Relaxed structures from a DFT study of interstitial H in amorphous In-Sn oxide (In:Sn = 5:1)

They can include metastable forms and reference structures, such as a clean host or a free molecule. Learned potentials proposed many of the starting structures, and made any amorphous part.

A periodic cell (HIn50O95Sn10, charge +1), relaxed in r2SCAN:
156
Lattice="12.6613 0 0 0 12.6613 0 0 0 12.6613" pbc="T T T"
In 12.622 8.513 0.125
O 3.913 10.89 0.12
In 10.329 6.026 0.24
O 3.97 3.693 0.256
In 4.294 5.759 0.32
O 1.982 8.96 0.493
In 11.452 12.444 0.495
In 7.014 8.041 0.627
O 10.603 8.208 0.616
In 9.159 2.194 0.829
O 7.909 10.155 0.825
In 1.755 11.201 0.774
Sn 0.739 4.938 0.85
O 0.849 0.573 1.009
O 12.288 10.589 0.979
O 2.363 6.07 1.117
O 5.019 8.539 1.053
In 7.142 4.759 1.354
O 8.514 6.457 1.387
O 8.009 0.566 1.545
O 10.836 1.196 1.927
O 11.681 5.276 1.924
O 1.449 3.512 2.104
In 6.1 1.025 2.219
In 3.474 2.937 2.207
O 5.427 5.822 2.153
In 4.428 10.32 2.199
O 5.758 3.142 2.33
O 8.745 3.606 2.274
In 2.107 7.754 2.346
O 0.061 8.182 2.381
O 3.999 0.956 2.51
In 0.235 1.891 2.509
O 2.478 11.013 2.648
O 6.139 11.473 2.56
Sn 7.851 10.529 2.833
O 7.261 8.525 2.91
In 11.521 9.899 2.888
O 9.705 11.156 2.968
In 8.803 7.103 3.425
O 3.685 8.537 3.39
In 5.493 7.438 3.554
In 10.139 3.812 3.724
O 1.413 6.232 3.709
In 12.01 6.649 3.735
In 10.455 0.31 3.888
O 10.405 8.43 3.918
In 5.565 4.368 3.991
O 12.09 11.632 3.976
In 2.898 12.573 4.017
O 1.473 1.416 4.092
O 7.224 5.756 4.111
O 6.945 0.894 4.185
O 11.543 2.359 4.151
O 3.423 3.65 4.271
O 10.193 5.755 4.322
O 4.409 10.861 4.417
O 4.419 6.018 4.668
O 0.878 9.411 4.901
O 7.543 10.552 4.998
Sn 2.47 5.367 5.134
H 0.346 8.582 5.066
In 5.908 12.027 5.134
In 3.123 9.451 5.276
O 8.97 3.423 5.481
O 9.361 0.686 5.598
O 6.003 3.148 5.613
O 5.6 8.225 5.65
O 4.203 0.596 5.747
In 0.457 2.263 5.698
O 2.05 11.529 5.696
Sn 7.59 1.882 5.803
O 12.212 7.418 5.785
O 8.46 7.541 5.754
O 0.817 4.451 5.918
Sn 0.112 11.132 5.851
In 8.112 5.377 5.982
O 2.678 7.449 6.095
In 3.951 2.7 6.175
In 10.376 8.334 6.168
O 12.302 0.322 6.432
Sn 7.228 9.042 6.386
O 10.965 10.441 6.477
In 4.751 6.539 6.716
In 9.047 11.712 6.825
O 6.933 0.122 6.85
O 3.431 4.841 6.862
O 2.126 1.997 7.135
In 1.005 7.951 7.199
O 3.601 10.117 7.231
O 6.443 5.376 7.253
In 3.271 12.237 7.344
O 11.933 2.779 7.42
O 8.819 9.698 7.372
O 9.58 5.311 7.478
In 9.919 3.232 7.639
O 7.809 2.698 7.696
O 0.486 9.85 7.865
In 0.572 4.465 8.028
O 4.721 2.498 8.131
O 6.359 9.874 8.071
O 10.775 7.745 8.325
In 0.05 0.797 8.384
Sn 6.245 3.791 8.543
O 4.426 7.437 8.565
O 8.857 12.613 8.692
O 1.182 6.673 8.78
Sn 4.499 9.493 8.849
In 11.095 9.843 8.759
O 1.841 12.399 8.774
O 7.624 7.588 8.931
In 6.733 0.272 9.008
In 2.838 2.373 9.138
Sn 9.259 6.411 9.109
O 4.716 12.016 9.156
O 2.119 4.268 9.411
O 11.736 4.913 9.422
O 11.748 11.804 9.385
In 3.167 5.979 9.501
O 10.071 2.493 9.595
O 7.852 4.936 9.718
O 0.694 2.137 9.796
O 5.079 4.904 9.796
Sn 7.53 9.527 9.812
In 1.137 10.698 9.836
O 6.537 2.265 10.014
O 9.49 9.925 10.022
In 12.184 6.883 10.113
O 2.992 9.73 10.147
In 10.096 0.223 10.334
In 6.176 6.656 10.284
O 5.592 8.901 10.484
O 7.064 11.396 10.548
O 12.468 9.032 10.63
In 8.415 3.207 10.799
In 11.64 3.298 10.809
O 10.16 6.687 10.843
O 3.374 1.608 11.033
In 4.075 12.236 11.196
O 3.706 6.877 11.307
O 7.944 8.38 11.484
O 1.73 11.959 11.472
O 11.643 1.137 11.581
O 8.718 1.243 11.62
In 1.216 1.416 11.726
In 5.316 2.527 11.812
In 3.8 8.889 11.953
In 9.602 9.531 12.109
O 9.861 11.598 12.129
O 0.524 3.454 12.216
O 10.031 3.929 12.2
O 12.566 6.38 12.215
O 6.298 6.208 12.327
In 7.614 12.177 12.429
O 5.643 0.543 12.46
O 7.177 3.328 12.534

A periodic cell (HIn50O95Sn10, charge +1), relaxed in HSE06:
156
Lattice="12.6613 0 0 0 12.6613 0 0 0 12.6613" pbc="T T T"
In 12.625 8.524 0.123
O 3.894 10.897 0.093
In 10.345 6.033 0.238
O 4.01 3.698 0.27
In 4.295 5.763 0.332
O 1.976 8.967 0.505
In 11.45 12.445 0.479
In 7.011 8.039 0.643
O 10.611 8.219 0.569
In 9.157 2.188 0.833
Sn 0.748 4.937 0.837
O 7.909 10.154 0.826
In 1.745 11.207 0.763
O 0.83 0.581 0.994
O 5.027 8.574 1.041
O 12.277 10.6 0.989
O 2.371 6.046 1.159
In 7.153 4.754 1.374
O 8.526 6.449 1.39
O 7.971 0.589 1.522
O 10.825 1.163 1.93
O 11.709 5.319 1.878
O 1.444 3.478 2.063
In 3.477 2.948 2.205
O 5.45 5.841 2.152
In 4.412 10.343 2.182
In 6.106 1.04 2.272
O 8.767 3.597 2.271
In 2.089 7.749 2.349
O 5.776 3.156 2.35
O 0.052 8.203 2.394
O 4.017 0.988 2.546
In 0.233 1.873 2.516
O 6.128 11.472 2.529
O 2.494 11.072 2.623
Sn 7.816 10.51 2.829
O 7.25 8.502 2.9
In 11.481 9.899 2.877
O 9.66 11.144 2.979
In 8.791 7.082 3.434
O 3.666 8.556 3.375
In 5.464 7.451 3.545
O 1.392 6.232 3.715
In 12 6.662 3.724
In 10.109 3.786 3.761
In 10.433 0.286 3.882
O 10.376 8.429 3.906
In 5.564 4.373 4.003
O 12.043 11.598 4.004
In 2.905 12.584 4.036
O 1.449 1.395 4.104
O 11.534 2.35 4.139
O 7.239 5.728 4.13
O 6.943 0.878 4.214
O 3.417 3.65 4.256
O 10.209 5.739 4.279
O 4.4 10.875 4.419
O 4.405 6.018 4.638
O 0.889 9.427 4.928
O 7.466 10.522 4.954
Sn 2.458 5.353 5.111
H 0.351 8.604 5.069
In 5.897 12.026 5.161
In 3.117 9.462 5.28
O 8.953 3.416 5.502
O 9.351 0.668 5.593
O 5.993 3.128 5.6
O 5.61 8.187 5.648
In 0.446 2.256 5.705
O 2.055 11.53 5.714
O 4.199 0.598 5.772
Sn 7.579 1.877 5.824
O 8.466 7.538 5.764
O 12.194 7.451 5.765
O 0.824 4.438 5.926
Sn 0.119 11.135 5.856
In 8.102 5.38 6.004
O 2.66 7.454 6.067
In 3.945 2.706 6.182
In 10.369 8.372 6.161
O 12.323 0.318 6.446
Sn 7.22 9.043 6.356
O 10.998 10.446 6.532
In 4.734 6.509 6.689
O 3.433 4.826 6.804
O 6.945 0.122 6.862
In 9.074 11.743 6.876
O 2.123 2.016 7.15
In 0.993 7.92 7.186
O 3.661 10.126 7.225
O 6.43 5.366 7.251
O 8.803 9.732 7.298
O 11.919 2.775 7.417
In 3.298 12.222 7.366
O 9.574 5.301 7.485
O 7.802 2.716 7.699
In 9.917 3.235 7.655
O 0.515 9.812 7.894
In 0.591 4.434 8.03
O 4.714 2.559 8.136
O 6.354 9.814 8.078
O 10.777 7.755 8.308
In 0.073 0.779 8.391
O 4.322 7.402 8.501
Sn 6.245 3.805 8.555
O 8.843 12.637 8.723
O 1.188 6.669 8.78
Sn 4.499 9.376 8.815
In 11.133 9.83 8.793
O 1.844 12.371 8.764
O 7.672 7.576 8.946
In 6.731 0.287 9.028
In 2.851 2.368 9.145
Sn 9.311 6.424 9.097
O 4.725 12.176 9.15
O 2.157 4.27 9.376
O 11.769 4.907 9.418
O 11.733 11.814 9.38
O 10.06 2.517 9.607
In 3.176 5.981 9.555
O 7.883 4.957 9.732
O 0.697 2.131 9.788
O 5.114 4.959 9.798
Sn 7.516 9.503 9.818
In 1.17 10.679 9.83
O 6.54 2.3 10.022
O 9.48 9.883 10.001
In 12.225 6.866 10.126
O 3.065 9.781 10.139
In 10.1 0.24 10.342
In 6.311 6.603 10.321
O 5.595 8.8 10.445
O 7.06 11.363 10.546
O 12.497 9.032 10.626
In 8.418 3.22 10.815
In 11.636 3.306 10.808
O 10.2 6.668 10.829
O 3.348 1.617 11.047
In 4.06 12.245 11.172
O 3.618 6.883 11.362
O 7.933 8.372 11.498
O 1.704 11.954 11.467
O 11.637 1.147 11.58
O 8.718 1.249 11.628
In 1.205 1.421 11.719
In 5.33 2.514 11.829
In 3.802 8.894 11.954
In 9.581 9.541 12.098
O 9.86 11.597 12.114
O 0.535 3.479 12.183
O 10.037 3.935 12.2
O 12.61 6.404 12.204
O 5.636 0.53 12.402
O 6.291 6.217 12.351
In 7.596 12.182 12.423
O 7.178 3.348 12.537

A periodic cell (HIn50O95Sn10, charge +1), relaxed in r2SCAN:
156
Lattice="12.6613 0 0 0 12.6613 0 0 0 12.6613" pbc="T T T"
O 3.908 10.895 0.137
O 3.975 3.688 0.235
In 12.61 8.505 0.165
In 4.284 5.753 0.294
In 10.345 6.011 0.281
O 1.977 8.945 0.514
In 11.468 12.45 0.497
In 7.015 8.047 0.616
O 10.589 8.225 0.673
In 9.173 2.183 0.83
O 7.912 10.172 0.823
In 1.756 11.199 0.781
Sn 0.722 4.932 0.873
O 0.864 0.576 1.009
O 12.294 10.592 0.996
O 2.36 6.062 1.116
O 5.02 8.537 1.059
In 7.147 4.762 1.341
O 8.507 6.461 1.371
O 8.01 0.557 1.537
O 10.847 1.187 1.945
O 11.658 5.229 1.961
O 1.458 3.506 2.104
O 5.416 5.817 2.119
In 6.096 1.009 2.205
In 3.478 2.929 2.188
In 4.412 10.304 2.222
O 5.766 3.127 2.301
O 8.752 3.602 2.264
In 2.09 7.724 2.372
O 0.054 8.174 2.429
O 3.996 0.944 2.484
In 0.25 1.886 2.514
O 6.127 11.466 2.566
O 2.454 10.992 2.664
Sn 7.856 10.551 2.827
O 7.272 8.538 2.9
In 11.53 9.894 2.907
O 9.715 11.157 3
In 8.815 7.126 3.4
O 3.667 8.519 3.401
In 5.491 7.44 3.532
In 10.218 3.835 3.643
O 1.391 6.215 3.747
In 10.503 0.302 3.924
In 5.561 4.366 3.949
In 12.022 6.734 3.913
O 7.219 5.767 4.035
O 10.425 8.437 3.972
O 12.117 11.595 4.006
In 2.907 12.568 4.004
O 1.499 1.423 4.085
O 6.96 0.861 4.167
O 11.566 2.353 4.165
O 3.445 3.643 4.257
O 10.15 5.752 4.308
O 4.395 10.835 4.421
O 4.449 6.008 4.655
O 7.55 10.547 5.003
In 5.902 12.002 5.128
Sn 2.509 5.37 5.151
O 0.837 9.26 5.212
In 3.035 9.451 5.274
O 9.016 3.427 5.455
O 9.388 0.708 5.627
O 6.043 3.162 5.574
O 5.603 8.216 5.63
O 4.233 0.6 5.719
In 0.5 2.228 5.714
O 2.049 11.576 5.682
Sn 7.601 1.874 5.76
O 8.448 7.515 5.767
O 0.885 4.404 5.93
In 8.117 5.348 5.878
Sn 0.137 11.067 5.882
O 11.901 7.016 6.054
O 2.701 7.358 6.117
In 3.993 2.695 6.159
In 10.336 8.412 6.183
O 12.324 0.292 6.448
Sn 7.211 9.032 6.383
O 10.941 10.472 6.515
In 4.782 6.545 6.711
O 6.938 0.124 6.837
In 9.034 11.711 6.833
O 3.511 4.806 6.861
H 10.517 5.76 7.049
In 0.88 7.962 6.974
O 2.189 1.928 7.142
O 6.519 5.389 7.215
O 3.6 10.147 7.205
In 3.244 12.279 7.319
O 11.956 2.79 7.409
O 9.713 5.342 7.44
O 8.802 9.682 7.37
O 7.83 2.704 7.65
In 9.926 3.07 7.584
O 0.427 9.807 7.949
In 0.555 4.534 8.011
O 4.766 2.492 8.12
O 6.361 9.889 8.067
In 0.076 0.771 8.401
O 10.674 7.736 8.42
Sn 6.276 3.815 8.52
O 4.468 7.483 8.563
O 1.138 6.729 8.681
O 8.861 12.646 8.682
Sn 4.485 9.584 8.846
In 11.089 9.852 8.793
O 1.838 12.35 8.781
In 6.728 0.288 8.992
O 7.565 7.591 8.967
In 2.864 2.436 9.126
Sn 9.208 6.469 9.213
O 4.708 11.972 9.161
O 2.109 4.317 9.387
O 11.735 4.942 9.428
In 3.118 6.055 9.413
O 11.743 11.818 9.419
O 10.106 2.475 9.578
O 7.968 4.872 9.598
O 5.086 4.938 9.725
O 0.723 2.145 9.784
Sn 7.516 9.556 9.819
In 1.13 10.667 9.849
O 6.568 2.286 9.994
O 9.474 9.961 10.029
In 12.189 6.911 10.106
O 2.974 9.705 10.159
In 10.103 0.224 10.339
In 6.008 6.761 10.272
O 5.571 8.981 10.498
O 7.07 11.431 10.534
O 12.434 9.028 10.69
In 8.451 3.202 10.79
In 11.664 3.307 10.799
O 10.166 6.685 10.913
O 3.393 1.62 11.005
In 4.063 12.241 11.203
O 3.738 6.886 11.256
O 7.949 8.414 11.481
O 1.742 11.96 11.476
O 8.726 1.245 11.619
O 11.657 1.151 11.587
In 1.228 1.421 11.718
In 5.335 2.53 11.797
In 3.783 8.899 11.968
In 9.617 9.536 12.118
O 9.873 11.603 12.139
O 0.546 3.465 12.208
O 10.049 3.912 12.195
O 12.556 6.38 12.243
O 6.287 6.232 12.287
O 5.646 0.547 12.45
In 7.621 12.178 12.421
O 7.187 3.353 12.503

A periodic cell (HIn50O95Sn10, charge +1), relaxed in HSE06:
156
Lattice="12.6613 0 0 0 12.6613 0 0 0 12.6613" pbc="T T T"
In 12.616 8.506 0.149
O 3.886 10.9 0.115
O 4.014 3.691 0.25
In 4.299 5.753 0.301
In 10.361 6.013 0.285
O 1.971 8.948 0.522
In 11.478 12.45 0.478
In 7.007 8.038 0.623
O 10.605 8.238 0.637
In 9.19 2.181 0.829
Sn 0.74 4.936 0.832
O 7.911 10.184 0.835
In 1.745 11.203 0.771
O 0.853 0.588 0.991
O 12.289 10.6 1
O 2.375 6.053 1.128
O 5.025 8.573 1.051
In 7.161 4.751 1.36
O 8.517 6.448 1.373
O 7.979 0.6 1.522
O 10.847 1.155 1.94
O 11.699 5.271 1.882
O 1.46 3.487 2.052
O 5.448 5.84 2.115
In 3.483 2.948 2.191
In 4.405 10.328 2.206
In 6.108 1.033 2.263
O 5.786 3.149 2.326
O 8.779 3.593 2.257
In 2.078 7.718 2.37
O 0.052 8.191 2.444
O 4.018 0.985 2.52
In 0.25 1.887 2.509
O 6.123 11.472 2.547
O 2.478 11.051 2.637
Sn 7.822 10.523 2.832
O 7.265 8.509 2.893
In 11.487 9.885 2.883
O 9.671 11.141 3.006
In 8.809 7.096 3.406
O 3.652 8.535 3.387
In 5.466 7.451 3.526
In 10.169 3.798 3.703
O 1.388 6.221 3.757
In 10.483 0.275 3.905
In 12.025 6.745 3.904
In 5.563 4.372 3.97
O 10.396 8.433 3.961
O 12.071 11.555 4.022
In 2.913 12.587 4.012
O 1.474 1.414 4.087
O 11.554 2.341 4.147
O 7.245 5.729 4.053
O 6.951 0.854 4.204
O 3.445 3.651 4.251
O 10.191 5.738 4.254
O 4.388 10.851 4.418
O 4.448 6.012 4.641
O 7.482 10.518 4.967
Sn 2.507 5.367 5.145
O 0.871 9.277 5.244
In 5.893 12.001 5.155
In 3.04 9.461 5.273
O 8.995 3.43 5.485
O 9.371 0.678 5.605
O 6.041 3.145 5.571
O 5.614 8.188 5.631
O 4.23 0.602 5.742
In 0.489 2.223 5.718
O 2.046 11.589 5.68
Sn 7.594 1.864 5.792
O 8.448 7.504 5.779
O 0.896 4.396 5.936
In 8.085 5.349 5.914
Sn 0.14 11.069 5.875
O 11.896 7.063 6.036
O 2.697 7.355 6.11
In 3.994 2.702 6.168
In 10.328 8.431 6.173
Sn 7.207 9.031 6.361
O 12.344 0.286 6.459
O 10.971 10.467 6.553
In 4.762 6.542 6.712
O 3.519 4.802 6.822
O 6.943 0.119 6.857
In 9.076 11.726 6.871
In 0.884 7.959 6.975
O 2.191 1.939 7.145
H 10.493 5.782 7.061
O 6.491 5.377 7.224
O 3.643 10.156 7.194
O 8.801 9.698 7.297
In 3.24 12.267 7.316
O 11.935 2.794 7.393
O 9.7 5.353 7.449
In 9.922 3.103 7.622
O 7.831 2.716 7.656
In 0.561 4.515 8.006
O 0.44 9.782 7.977
O 4.76 2.526 8.128
O 6.379 9.841 8.077
In 0.09 0.749 8.406
O 10.661 7.725 8.433
Sn 6.275 3.818 8.54
O 4.443 7.483 8.559
O 1.135 6.726 8.679
O 8.862 12.655 8.698
Sn 4.496 9.574 8.841
In 11.119 9.831 8.825
O 1.845 12.327 8.773
In 6.734 0.271 9.013
O 7.571 7.574 9.016
In 2.866 2.443 9.124
Sn 9.207 6.467 9.232
O 4.723 11.965 9.173
O 2.131 4.325 9.35
O 11.755 4.926 9.419
In 3.102 6.073 9.438
O 11.731 11.822 9.412
O 10.099 2.483 9.592
O 7.991 4.85 9.586
O 5.094 4.959 9.722
O 0.725 2.135 9.768
Sn 7.51 9.542 9.841
In 1.15 10.651 9.846
O 6.566 2.284 9.997
O 9.47 9.924 10.013
In 12.192 6.898 10.098
O 2.992 9.699 10.149
In 10.104 0.231 10.345
In 5.99 6.769 10.278
O 5.569 8.971 10.491
O 7.1 11.419 10.54
O 12.444 9.026 10.681
In 8.449 3.202 10.805
In 11.659 3.309 10.796
O 10.179 6.642 10.914
O 3.378 1.622 10.998
In 4.052 12.249 11.193
O 3.726 6.889 11.273
O 7.948 8.434 11.51
O 1.723 11.956 11.47
O 8.732 1.247 11.629
O 11.659 1.153 11.58
In 1.221 1.421 11.702
In 5.346 2.517 11.808
In 3.776 8.905 11.971
In 9.604 9.554 12.123
O 9.879 11.607 12.13
O 0.562 3.481 12.165
O 10.052 3.9 12.195
O 12.607 6.405 12.202
O 6.276 6.256 12.282
O 5.637 0.535 12.401
In 7.608 12.189 12.432
O 7.178 3.377 12.499

A periodic cell (HIn50O95Sn10, charge -1), relaxed in r2SCAN:
156
Lattice="12.6613 0 0 0 12.6613 0 0 0 12.6613" pbc="T T T"
O 3.914 10.892 0.146
In 10.357 6 0.235
In 12.652 8.456 0.154
O 4.047 3.691 0.28
In 4.335 5.767 0.289
O 2.016 8.933 0.52
In 11.481 12.412 0.52
In 7.02 8.035 0.594
O 10.621 8.19 0.641
In 9.232 2.19 0.807
Sn 0.769 4.95 0.845
O 7.923 10.175 0.828
In 1.766 11.159 0.803
O 5.038 8.55 1.026
O 12.304 10.555 1.008
O 0.868 0.548 1.072
O 2.406 6.064 1.097
O 8.509 6.476 1.335
In 7.16 4.746 1.365
O 8.022 0.603 1.567
O 10.854 1.159 1.934
O 11.745 5.35 1.903
O 1.493 3.511 2.093
O 8.925 3.719 2.124
O 5.469 5.846 2.102
In 6.1 1.013 2.242
In 3.544 3 2.248
In 4.444 10.284 2.22
O 5.832 3.16 2.416
In 2.15 7.712 2.373
O 0.115 8.153 2.405
O 3.997 0.982 2.507
In 0.251 1.921 2.53
O 6.147 11.459 2.553
O 2.488 10.984 2.683
Sn 7.862 10.531 2.844
O 7.304 8.55 2.903
In 11.581 9.844 2.933
O 9.729 11.107 3.003
In 8.847 7.105 3.357
O 3.736 8.499 3.4
In 5.554 7.392 3.595
O 1.458 6.175 3.699
In 12.049 6.601 3.798
In 10.498 0.263 3.902
In 9.998 3.701 3.877
O 10.486 8.346 3.925
O 12.122 11.572 4.005
In 2.9 12.582 4.021
O 1.463 1.417 4.13
O 11.528 2.294 4.146
O 7.185 5.956 4.122
O 6.829 0.875 4.228
In 5.764 4.285 4.155
O 3.456 3.61 4.302
O 10.131 5.706 4.293
O 4.408 10.834 4.421
O 4.501 5.923 4.679
O 8.152 3.569 4.858
Sn 2.53 5.324 5.12
O 7.57 10.575 5.055
O 0.865 9.277 5.172
In 5.879 11.987 5.201
In 3.047 9.469 5.252
O 9.307 0.737 5.539
O 5.661 8.229 5.673
O 2.016 11.592 5.695
O 4.189 0.556 5.765
Sn 7.509 1.903 5.81
In 0.411 2.179 5.752
O 5.826 3.067 5.829
O 8.52 7.617 5.83
H 10.3 3.395 5.935
O 0.894 4.33 5.868
O 12.11 6.95 5.926
Sn 0.109 11.033 5.897
In 8.158 5.439 5.965
O 2.749 7.386 6.054
In 3.839 2.647 6.232
In 10.487 8.194 6.153
O 10.873 10.349 6.422
O 12.225 0.227 6.487
Sn 7.263 9.067 6.458
In 4.748 6.569 6.708
In 9.013 11.787 6.822
O 6.915 0.149 6.892
O 3.403 4.841 6.916
In 0.947 7.984 6.942
O 2.138 1.826 7.218
O 6.45 5.408 7.205
O 3.531 10.114 7.233
In 3.204 12.251 7.363
O 9.558 5.375 7.495
O 12.154 2.717 7.594
O 7.896 2.83 7.603
O 8.715 9.861 7.598
In 10.086 3.301 7.702
In 0.596 4.591 7.939
O 0.382 9.821 7.901
O 6.286 9.915 8.065
O 4.668 2.487 8.208
In 0.094 0.757 8.433
O 10.72 7.787 8.358
Sn 6.233 3.794 8.459
O 1.164 6.74 8.643
O 4.445 7.463 8.572
O 8.864 0.027 8.702
In 10.981 9.906 8.668
O 1.806 12.28 8.828
O 7.591 7.636 8.903
Sn 4.462 9.533 8.853
In 6.724 0.275 9.041
Sn 9.215 6.45 9.13
In 2.812 2.435 9.213
O 4.695 11.998 9.186
O 2.043 4.318 9.436
O 11.738 4.93 9.361
In 3.132 6.014 9.432
O 11.709 11.807 9.413
O 10.107 2.519 9.614
O 5.057 4.917 9.711
O 7.834 4.968 9.71
Sn 7.556 9.576 9.771
O 0.758 2.067 9.898
In 1.074 10.615 9.872
O 6.58 2.287 9.969
In 12.182 6.928 10.04
O 9.52 9.961 10.085
In 6.106 6.695 10.223
O 2.968 9.715 10.173
In 10.098 0.234 10.362
O 5.587 8.951 10.48
O 7.093 11.423 10.549
O 12.491 9.001 10.707
In 8.432 3.248 10.784
In 11.716 3.32 10.777
O 10.171 6.695 10.841
O 3.392 1.605 11.082
In 4.046 12.224 11.212
O 3.708 6.87 11.266
O 7.951 8.423 11.46
O 1.707 11.925 11.511
O 11.634 1.143 11.634
O 8.71 1.264 11.62
In 1.226 1.384 11.806
In 5.349 2.511 11.79
In 3.813 8.883 11.949
O 10.081 3.943 12.137
In 9.623 9.525 12.133
O 0.54 3.443 12.245
O 12.604 6.359 12.156
O 9.862 11.609 12.172
O 6.306 6.234 12.252
O 5.664 0.532 12.456
O 7.178 3.349 12.513
In 7.634 12.181 12.455

A periodic cell (HIn50O95Sn10, charge -1), relaxed in HSE06:
156
Lattice="12.6613 0 0 0 12.6613 0 0 0 12.6613" pbc="T T T"
In 12.654 8.466 0.146
O 3.897 10.901 0.117
In 10.367 6.013 0.226
O 4.067 3.697 0.295
In 4.332 5.77 0.306
O 2.008 8.941 0.533
In 11.48 12.418 0.497
In 7.013 8.032 0.61
O 10.628 8.205 0.592
In 9.228 2.181 0.819
Sn 0.769 4.951 0.83
O 7.927 10.187 0.835
In 1.757 11.168 0.79
O 5.044 8.587 1.015
O 12.295 10.573 1.012
O 0.854 0.562 1.05
O 2.404 6.048 1.132
O 8.52 6.467 1.339
In 7.171 4.742 1.373
O 7.984 0.622 1.541
O 10.845 1.128 1.935
O 11.758 5.38 1.865
O 1.475 3.486 2.059
O 8.919 3.694 2.137
O 5.494 5.868 2.097
In 3.528 2.998 2.243
In 4.431 10.302 2.209
In 6.105 1.028 2.286
O 5.838 3.172 2.418
In 2.13 7.712 2.382
O 0.103 8.178 2.416
O 4.014 1.007 2.54
In 0.248 1.901 2.536
O 6.137 11.46 2.535
O 2.508 11.041 2.653
Sn 7.833 10.516 2.844
O 7.294 8.531 2.891
In 11.534 9.851 2.913
O 9.688 11.108 3.014
In 8.831 7.083 3.366
O 3.723 8.509 3.387
In 5.54 7.399 3.6
O 1.433 6.184 3.713
In 12.034 6.63 3.79
In 10.489 0.245 3.908
In 10.003 3.7 3.878
O 10.445 8.357 3.909
O 12.085 11.536 4.029
In 2.906 12.59 4.04
O 1.444 1.401 4.135
O 11.519 2.287 4.134
In 5.727 4.307 4.132
O 7.177 5.943 4.143
O 6.856 0.853 4.241
O 10.153 5.7 4.25
O 3.433 3.617 4.281
O 4.403 10.84 4.424
O 4.474 5.932 4.652
O 8.205 3.564 4.902
O 7.503 10.544 5.015
Sn 2.509 5.313 5.107
O 0.91 9.291 5.208
In 5.874 11.993 5.209
In 3.063 9.468 5.266
O 9.306 0.709 5.546
O 5.827 3.049 5.749
O 5.658 8.198 5.686
O 2.029 11.6 5.71
O 4.196 0.558 5.777
Sn 7.509 1.907 5.813
In 0.41 2.174 5.759
O 8.511 7.605 5.847
O 0.89 4.327 5.886
O 12.082 7.013 5.899
Sn 0.128 11.031 5.904
H 10.327 3.339 5.959
In 8.131 5.426 5.987
O 2.741 7.377 6.054
In 10.461 8.236 6.149
In 3.859 2.661 6.232
Sn 7.251 9.069 6.434
O 12.261 0.223 6.492
O 10.912 10.345 6.462
In 4.726 6.532 6.693
O 6.923 0.15 6.894
O 3.41 4.815 6.86
In 0.939 7.966 6.941
In 9.007 11.811 6.864
O 2.17 1.834 7.224
O 6.427 5.386 7.209
O 3.585 10.124 7.234
In 3.226 12.249 7.374
O 9.542 5.358 7.503
O 8.707 9.872 7.521
O 12.168 2.701 7.603
O 7.873 2.834 7.603
In 10.088 3.294 7.704
O 0.404 9.795 7.928
In 0.62 4.557 7.957
O 6.29 9.864 8.086
O 4.688 2.543 8.201
In 0.113 0.746 8.437
O 10.719 7.787 8.353
Sn 6.248 3.808 8.498
O 4.404 7.422 8.548
O 1.169 6.727 8.646
O 8.842 0.04 8.731
In 11.013 9.895 8.688
Sn 4.463 9.435 8.83
O 1.809 12.26 8.814
O 7.617 7.622 8.937
In 6.716 0.291 9.053
Sn 9.242 6.454 9.12
In 2.837 2.42 9.209
O 4.707 12.122 9.181
O 2.094 4.308 9.405
O 11.774 4.922 9.369
O 11.691 11.82 9.4
In 3.133 6.017 9.489
O 10.097 2.541 9.616
O 5.077 4.948 9.732
O 7.848 4.973 9.719
Sn 7.535 9.557 9.792
O 0.774 2.062 9.891
In 1.103 10.603 9.865
O 6.582 2.305 9.987
In 12.201 6.919 10.042
O 9.502 9.92 10.056
In 6.172 6.665 10.245
O 3.014 9.736 10.161
In 10.099 0.253 10.362
O 5.582 8.887 10.462
O 7.088 11.403 10.55
O 12.515 9 10.7
In 8.439 3.258 10.803
In 11.71 3.321 10.778
O 10.191 6.668 10.825
O 3.382 1.614 11.089
In 4.05 12.237 11.195
O 3.651 6.877 11.313
O 7.94 8.434 11.486
O 1.687 11.922 11.504
O 11.633 1.151 11.623
O 8.721 1.274 11.632
In 1.224 1.391 11.792
In 5.357 2.507 11.81
In 3.81 8.892 11.954
O 10.084 3.948 12.143
O 12.632 6.381 12.147
In 9.605 9.542 12.122
O 9.864 11.612 12.148
O 0.551 3.466 12.211
O 6.29 6.251 12.268
O 5.659 0.527 12.412
In 7.62 12.187 12.448
O 7.172 3.374 12.508
